When LiSc2TaO6 (R3, #146) is calculated with r2SCAN, the atomisation energy per atom including spin-orbit effects is 6.77 eV/atom.
We ran r2SCAN on Ti2TaIr (P4_2/mmc, #131) and found that its abs. cross section per particle volume (small sphere in water, 400–700 nm) is 13 μm²/μm³ and its abs. cross section per particle volume (small sphere in water, 700–1350 nm) is 3.5 μm²/μm³.
We ran r2SCAN shifted to the HSE06 gap on K2CaP2O6 (C2/m, #12) and found that its n (λ = 589 nm, E at 13° to c) is 1.65, its refractive index for 589 nm light polarised parallel to the b-axis is 1.65 and its index of refraction at 20° to the a-axis for a wavelength of 589 nm is 1.66.
When CsIrO4 (I4_1/a, #88) is calculated with r2SCAN, the hole effective mass mh* in the (001) plane is 31 m_e.
When C18H30Cl2O2P2PtS2 (P-1, #2) is calculated with r2SCAN+rVV10, the average Bader volume per Pt atom is 22.9 Å³, the average Bader volume per H atom is 6.4 Å³, the average Bader volume per C atom is 10.2 Å³, the average Bader volume per P atom is 8.8 Å³, the average Bader volume per O atom is 17.1 Å³ and the average Bader volume per S atom is 23.8 Å³.
We ran r2SCAN on Ag6Zn6Bi (Immm, #71) and found that its abs. cross section per particle volume (small sphere in water, 400–700 nm) is 8.6 μm²/μm³ and its abs. cross section per particle volume (small sphere in water, 700–1350 nm) is 2.7 μm²/μm³.
When Hf2ZrZn9 (R-3m, #166) is calculated with r2SCAN, the atomic volume is 16 A^3/atom.
We ran r2SCAN on MoCrCo2 (Fm-3m, #225) and found that its shortest Cr–Co distance is 2.54 angstrom and its shortest Mo–Co distance is 2.54 angstrom.
When NaBa2LaS4 (P2/m, #10) is calculated with r2SCAN+rVV10, the formation energy per atom is -2.2 eV/atom.
We ran r2SCAN+rVV10 on C13H10CrO5 (P-1, #2) and found that its 2p-projected electron count per O site in the occupied bands is 4.5 and its occupied O 2p band center relative to the valence band maximum is -5.64 eV.
When Ni6AlSi (P4/mmm) is calculated with r2SCAN, the width of the photon-energy range with hyperbolic dispersion is 0.00 eV and the average interband contribution to Im(ε) in the 800–2500 nm range is 42.
When Fe2Al3Si3 (P21/c) is calculated with r2SCAN, the elastic constant C44 is 82.3 GPa, the elastic constant C55 is 137 GPa, the elastic constant C66 is 88.5 GPa, the elastic constant C15 is -16.8 GPa, the elastic constant C25 is -8.3 GPa and the elastic constant C35 is -22.4 GPa.